Computed values

crystal, system, functional, remark, work function [eV], change in work function from the unmodified surface [eV]
initially clean Au(100) after adsorption of 8.9 S atoms per nm², cell area 1.34 nm², r2SCAN+rVV10, "a rebuilt layer, which a real surface needn't reach; this method missed its lab check on level shifts", 5.81, 0.68